Calculated properties

Crystal & Space group & Method & Result \\
\hline
Sc2S3 & P-3m1 & r2SCAN+rVV10 & 3d orbital population per Sc atom (occupied states) 1.6; 3p orbital population per S atom (occupied states) 4.8; VBM-referenced center of mass of the occupied S 3p partial DOS -2.07 eV \\
La5PSe4 & I4/mmm & r2SCAN+rVV10 & 5d orbital population per La atom (occupied states) 2.1; 4f orbital population per La atom (occupied states) 0.2; E$_{F}$-referenced center of mass of the occupied La 4f partial DOS -2.31 eV; 3p orbital population per P atom (occupied states) 3.8; E$_{F}$-referenced center of mass of the occupied P 3p partial DOS -2.66 eV; 4p orbital population per Se atom (occupied states) 4.4 \\
TiTaMnFe & F-43m & DFT-r2SCAN & 3d orbital population per Ti atom (occupied states) 2.9; E$_{F}$-referenced center of mass of the occupied Ti 3d partial DOS -2.43 eV; 5d orbital population per Ta atom (occupied states) 4.1; E$_{F}$-referenced center of mass of the occupied Ta 5d partial DOS -2.94 eV; 3d orbital population per Mn atom (occupied states) 6.0; E$_{F}$-referenced center of mass of the occupied Mn 3d partial DOS -1.84 eV \\
Ag$_{2}$GaY & P6$_{3}$/mmc & DFT-r2SCAN & 4d orbital population per Y atom (occupied states) 2.1; E$_{F}$-referenced center of mass of the occupied Y 4d partial DOS -2.38 eV; 4d orbital population per Ag atom (occupied states) 9.7; E$_{F}$-referenced center of mass of the occupied Ag 4d partial DOS -5.41 eV; 4s orbital population per Ga atom (occupied states) 1.3; E$_{F}$-referenced center of mass of the occupied Ga 4s partial DOS -6.58 eV \\
La4CoBiSb & Cmcm & r2SCAN+rVV10 & 5d orbital population per La atom (occupied states) 2.2; E$_{F}$-referenced center of mass of the occupied La 5d partial DOS -2.16 eV; 4f orbital population per La atom (occupied states) 0.2; E$_{F}$-referenced center of mass of the occupied La 4f partial DOS -1.64 eV; 3d orbital population per Co atom (occupied states) 7.9; E$_{F}$-referenced center of mass of the occupied Co 3d partial DOS -2.30 eV \\
C$_{2}$FeGaV$_{4}$ & P$\bar{6}$m2 & DFT-r2SCAN & 4p orbital population per Ga atom (occupied states) 2.3; E$_{F}$-referenced center of mass of the occupied Ga 4p partial DOS -3.54 eV; 2p orbital population per C atom (occupied states) 3.3; E$_{F}$-referenced center of mass of the occupied C 2p partial DOS -4.58 eV \\
Br$_{4}$Cl$_{3}$Nb$_{3}$Te & P3m1 & r2SCAN+rVV10 & 4p orbital population per Br atom (occupied states) 5.3; VBM-referenced center of mass of the occupied Br 4p partial DOS -3.29 eV; 3p orbital population per Cl atom (occupied states) 5.2; VBM-referenced center of mass of the occupied Cl 3p partial DOS -4.76 eV \\
GaP$_{2}$Zr$_{6}$ & P$\bar{6}$2m & DFT-r2SCAN & 4d orbital population per Zr atom (occupied states) 3.1; E$_{F}$-referenced center of mass of the occupied Zr 4d partial DOS -1.70 eV; 4s orbital population per Ga atom (occupied states) 1.1; E$_{F}$-referenced center of mass of the occupied Ga 4s partial DOS -6.77 eV; 4p orbital population per Ga atom (occupied states) 2.4; E$_{F}$-referenced center of mass of the occupied Ga 4p partial DOS -2.05 eV \\